DFT results

Ge5SSe2Te2 (space group R3m, no. 160), (0001) in-plane biaxial strain of +1% by r2SCAN => strain normal to the (0001) plane -1.395 %
rhombohedral BaTiO3, (0001) in-plane biaxial strain of +0.8% by r2SCAN => strain normal to the (0001) plane -0.196 %
CoIr3Sb4Te4 (space group R3, no. 146), (0001) in-plane biaxial strain of -1.2% by HSE06 => strain normal to the (0001) plane 0.732 %
Cd2ZnTe3 (space group P3m1, no. 156), (0001) in-plane biaxial strain of -0.5% by HSE06 => strain normal to the (0001) plane 0.353 %
1T-SnS2, (0001) in-plane biaxial strain of -1.5% by r2SCAN+D3(BJ) => strain normal to the (0001) plane 1.102 %
epsilon-InSe (space group P-6m2), -1.2% biaxial strain in the (0001) plane by r2SCAN+D3(BJ) => strain normal to the (0001) plane 0.870 %
RbLi2SbBr6 (space group R-3), -0.8% biaxial strain in the (0001) plane by HSE06 => strain normal to the (0001) plane 0.520 %
PdAu2Zn2 (space group R-3m, no. 166), (0001) in-plane biaxial strain of -0.5% by r2SCAN => strain normal to the (0001) plane 0.641 %
Nb3MoS8 (space group R3m, no. 160), (0001) in-plane biaxial strain of -3% by rVV10 => strain normal to the (0001) plane 1.268 %
Mg3Mn3Se4Te2 (space group P3m1, no. 156), (0001) in-plane biaxial strain of +2% by HSE06 (remark: not the ground state) => strain normal to the (0001) plane -1.656 %
Zr3SeS5 (space group R3, no. 146), (0001) in-plane biaxial strain of -0.5% by HSE06+D3 => strain normal to the (0001) plane 0.187 %
MgZnO2 (space group P3m1, no. 156), (0001) in-plane biaxial strain of +1% by r2SCAN => strain normal to the (0001) plane -1.205 %